DFT results

Task: estimate the DFT (r2SCAN) result for orthorhombic SmTiN₂ [Pmmn].
Answer: shear modulus 105 GPa and Young's modulus (Y) 266 GPa

Q: What does DFT (r2SCAN) give for Pd4BH3 [Pbam]?
A: The shear modulus is 20 GPa and the Young's modulus (Y) is 58 GPa.

Q: What does DFT (r2SCAN) give for rhombohedral PdGaO₂ [R3̄m]?
A: The shear modulus is 79 GPa and the Young's modulus (Y) is 208 GPa.

Task: estimate the DFT (r2SCAN) result for LaDyTi2O5S2 [Cmmm].
Answer: shear modulus 62 GPa and Young's modulus (Y) 161 GPa

Q: What does r2SCAN+U give for monoclinic Cu₂TiTa₃O₁₁ [Cc]?
A: The shear modulus is 71 GPa and the Young's modulus (Y) is 190 GPa.

Q: What does DFT (r2SCAN) give for orthorhombic Ta₃MoTc₃ [Cmmm]?
A: The shear modulus is 138 GPa and the Young's modulus (Y) is 355 GPa.

Task: estimate the DFT (r2SCAN) result for orthorhombic MgInAlS₄ [Imma].
Answer: shear modulus 40 GPa and Young's modulus (Y) 103 GPa

Q: What does DFT (r2SCAN) give for hexagonal V₃WN₄ [P6̄m2]?
A: The shear modulus is 274 GPa and the Young's modulus (Y) is 657 GPa.

Task: estimate the DFT (r2SCAN) result for tetragonal Au₄Be₃ [I4/mmm].
Answer: shear modulus 42 GPa and Young's modulus (Y) 115 GPa

Q: What does DFT (r2SCAN) give for chalcopyrite BeCN2 [I-42d]?
A: The shear modulus is 308 GPa and the Young's modulus (Y) is 706 GPa.

Task: estimate the r2SCAN+rVV10 result for alpha-silver antimony sulfide [C2/c].
Answer: shear modulus 12 GPa and Young's modulus (Y) 31 GPa

Task: estimate the DFT (r2SCAN) result for orthorhombic ScBe₂B [Cmcm].
Answer: shear modulus 108 GPa and Young's modulus (Y) 253 GPa

Q: What does r2SCAN+U give for trigonal KAgV₂Te₂O₁₂ [P3̄]?
A: The shear modulus is 26 GPa and the Young's modulus (Y) is 70 GPa.

Q: What does DFT (r2SCAN) give for monoclinic vanadium dioxide (VO₂) [C2/m]?
A: The shear modulus is 74 GPa and the Young's modulus (Y) is 196 GPa.

Task: estimate the r2SCAN+rVV10 result for monoclinic AuTaO₄ [C2/c].
Answer: shear modulus 52 GPa and Young's modulus (Y) 128 GPa

Task: estimate the DFT (r2SCAN) result for cubic DyMg₃ [Fm3̄m].
Answer: shear modulus 30 GPa and Young's modulus (Y) 72 GPa

Task: estimate the DFT (r2SCAN) result for tetragonal LaNb₄O₆ [P4/mmm].
Answer: shear modulus 115 GPa and Young's modulus (Y) 293 GPa

Task: estimate the DFT (r2SCAN) result for tetragonal FeGa₂Al [P4₂/mnm].
Answer: shear modulus 75 GPa and Young's modulus (Y) 180 GPa

Task: estimate the DFT (r2SCAN) result for rhombohedral magnesium nitride (Mg₃N₂) [R3̄c].
Answer: shear modulus 86 GPa and Young's modulus (Y) 208 GPa

Task: estimate the DFT (r2SCAN) result for rhombohedral KCr₇O₁₂ [R3̄].
Answer: shear modulus 113 GPa and Young's modulus (Y) 290 GPa

Q: What does r2SCAN+rVV10 give for TaO2 [C2/m]?
A: The shear modulus is 65 GPa and the Young's modulus (Y) is 175 GPa.

Q: What does DFT (r2SCAN) give for rhombohedral TiFe₅Si₄ [R3̄m]?
A: The shear modulus is 164 GPa and the Young's modulus (Y) is 409 GPa.

Task: estimate the DFT (r2SCAN) result for monoclinic Pd₃TiO₈ [Pm].
Answer: shear modulus 42 GPa and Young's modulus (Y) 109 GPa

Q: What does r2SCAN+rVV10 give for orthorhombic Pb₂Se₅ [P2₁2₁2]?
A: The shear modulus is 14 GPa and the Young's modulus (Y) is 34 GPa.